Calculated properties

## Sc2O3(0 1 1) in Pna2_1, orthorhombic
r2SCAN results
surface formation energy: 1.4 J/m^2